{"compound": "Ru(0001)-p(2×2)-O (θ = 1/4, hcp sites)", "system": "surface Ru atom (bonded to 9 Ru, and to Br of the adsorbate; 1.2 Å below the adsorbate-free surface's top heavy atom; one of 3 alike) beside intact adsorbed SiBr4, coverage 0.99 × 10¹⁴ cm⁻²", "method": "r2SCAN on r2SCAN+rVV10 geometries", "remark": "at best metastable, as a reacted form is lower", "atoms-in-molecules (AIM) charge on Ru in the ground state [e]": 0.04, "Q_Bader of Ru (final state, incl. core-hole charge) [e]": -0.24}
{"compound": "gas-phase oxidative addition of HBr at Rh(C2H4)(acac) to form RhH(C2H4)(acac)Br", "system": "acac: acetylacetonate", "method": "ωB97X-D3(BJ)", "Hirshfeld charge on Rh in the product [e]": 0.42}
{"compound": "CH2C(O)CHCCH/NiAl(100) (Al-terminated)", "method": "RPBE//rev-vdW-DF2", "remark": "the same calculation in rev-vdW-DF2 missed its lab check", "formation energy taking CH4(g), H2O(g) and H2(g) as reference states [eV]": 5.12}
{"compound": "wet-etch step in which H3PO4 and H3O⁺ in water jointly break the Si-O bond of the SiO2 cluster model Si(OSiH3)3-OSiH3", "system": "reactants plus 3 explicit H2O, preformed etchant complex conc. 1 M, associative mechanism", "method": "ωB97M-V/C-PCM//B3LYP-D4", "remark": "this method missed its lab check; the change with temperature is unreliable", "log10(k_Eyring/s⁻¹) per bond at 80 °C with 1 mol/L pre-associated etchant": -2.7, "log10(k_Eyring/s⁻¹) per bond at 160 °C with 1 mol/L pre-associated etchant": -2.0}
{"compound": "NiCp(NO) adsorbed on Ni-terminated δ-Ni2Si(100) (axes b < a < c) precovered with 4.8 I per nm²", "system": "1.05 nm² cell", "method": "rev-vdW-DF2", "remark": "this method missed its lab check on clean surfaces; an adsorbate's ring lies on the surface, and has nearly left its metal; it binds differently on the clean surface", "shift in adsorption energy vs. the clean surface (positive if weaker) [eV]": 1.51}
{"compound": "cubic AlSc", "space_group": "Pm-3m, no. 221", "system": "vacancy-assisted Be migration, on the Sc sublattice, in a pair with one Sc vacancy", "method": "r2SCAN", "remark": "not checked against measurements; the whole cell distorts, so it may depend on the cell's size; an upper bound; activation energies built on it missed their lab check", "3D migration barrier [eV]": 1.67, "highest saddle-point energy for solute jumps, relative to the most stable solute–vacancy pair [eV]": 1.30}
{"compound": "V_OH defect (one H inside an O vacancy) in a-In-Sn-Zn-O with In:Sn:Zn = 3:1:2", "system": "12 electron-trapping sites sampled, Fermi level at the CBM", "method": "HSE06", "remark": "a learned potential made the glass; not checked against measurements", "percentage of sites whose stable charge state is +1 [%]": 100}
{"compound": "unsupported ultrathin film of alpha-phase Al2O3 (corundum, R-3c) consisting of 7 cation layers parallel to (0001)", "system": "indexed on a 4.8 × 4.8 × 13.0 Å cell, 2×2 supercell, clean, 1 La substituting for Al per 78 Å² cell in the outermost cation layer", "method": "one-shot HSE06 on r2SCAN+rVV10 orbitals and geometries", "remark": "not checked against measurements; the lowest empty level may be a vacuum state; the k-mesh can miss a band edge", "dopant-side electron affinity [eV]": 0.72, "χ (surface far from the dopants) [eV]": 2.17, "computed bandgap (counting any surface states) [eV]": 5.1}